DFT results

| Compound | Space group | Case | Functional | Bader charge on Li at the saddle point [e] | μ(Li) at the transition state [Bohr magnetons] | Relaxation volume at the saddle point [Å^3] | Shortest Li-B interatomic distance at the saddle point [Å] | Shortest Li-Ti interatomic distance at the saddle point [Å] |
|---|---|---|---|---|---|---|---|---|
| titanium diboride | P6/mmm, No. 191 | vacancy-assisted lithium migration, on Ti's site, paired with a vacancy of Ti | r²SCAN | 0.85 | 0 | 3.2 | 2.19 | 2.46 |